Simulation summary

| compound | symmetry | system | theory | remark | result |
|---|---|---|---|---|---|
| As5P | - | 2D sheet, biaxial in-plane strain ε = +0.75% | DFT (LDA) | doubtful: the gap is so narrow that the bands may be inverted | harmonic mean of the directional hole effective masses 0.097 m0 |
| Ba3ZrTi2O9 | Amm2, No. 38 | 6 GPa | DFT-r2SCAN | doubtful | harmonic mean of the directional hole effective masses 1.388 m0 |
| ordered NaSe0.5S0.5 | P6_3mc, No. 186 | +1.6% biaxial (10-10) strain at constant perpendicular cell length | DFT (LDA) | - | harmonic mean of the directional hole effective masses 0.570 m0; ΔE vs. the undeformed cell 1.562 meV/atom; average in-plane stress (tensile positive) 1.024 GPa |
| monoclinic CaGe2O5 | - | applied [100]–[010] shear of +5.4% | DFT-PBEsol | - | harmonic mean of the directional hole effective masses 2.716 m0; ΔE vs. the undeformed cell 5.173 meV/atom; shear stress 2.772 GPa |
| C10H10Br2N2 | P-1, No. 2 | - | EV93 | doubtful | harmonic mean of the directional hole effective masses 4.704 m0 |
| C4H3RuO4P | Cc, No. 9 | - | HSE06+D3 | doubtful | harmonic mean of the directional hole effective masses 7.941 m0 |
| Rb2MgF2I2 | I4/mmm, No. 139 | - | PBEsol+D3(BJ) | doubtful | harmonic mean of the directional hole effective masses 0.876 m0 |
| ordered Sn0.5Ge0.5O2 | Cmmm, No. 65 | (100) plane strained biaxially by +1.2% | vdW-DF-C09 | - | harmonic mean of the directional hole effective masses 1.393 m0 |
| LiSr2AuO4 | P4/mmm, No. 123 | (001) plane strained biaxially by -1% | DFT-PBEsol | - | harmonic mean of the directional hole effective masses 1.255 m0; ΔE vs. the undeformed cell 2.588 meV/atom; average in-plane stress (tensile positive) -2.992 GPa |
| MgIn2SiN4 | I-42m, No. 121 | (001) plane strained biaxially by +0.8% | DFT-r2SCAN | - | harmonic mean of the directional hole effective masses 0.987 m0; ΔE vs. the undeformed cell 0.783 meV/atom; average in-plane stress (tensile positive) 1.311 GPa |
| MnSe | P63mc | - | mTASK | not the ground state | harmonic mean of the directional hole effective masses 0.383 m0; max. atomic spin moment m_s 4.641 μ_B |
| Al2GeSe | I-42d, No. 122 | (001) plane strained biaxially by -2.4% | MS1 | - | harmonic mean of the directional hole effective masses 0.485 m0; ΔE vs. the undeformed cell 9.567 meV/atom; average in-plane stress (tensile positive) -2.701 GPa |
| BaCaSc4O8 | F-43m, No. 216 | - | DFT-r2SCAN | - | harmonic mean of the directional hole effective masses 1.907 m0 |
| C6H8As2 | P21/c | at 8 GPa | r2SCAN+D3(BJ) | - | harmonic mean of the directional hole effective masses 0.320 m0 |
| Mg3Zn3Se5Te | P3m1 | - | mBJ | - | harmonic mean of the directional hole effective masses 0.437 m0 |
| PdO2F2 | P-1, No. 2 | (100) plane strained biaxially by +1.6% | r2SCAN+D3(BJ) | doubtful | harmonic mean of the directional hole effective masses 3.293 m0 |